| Compound | Method | K_0 [GPa] |
|---|---|---|
| L12 CuNi3 | EAM (force field) | 180 |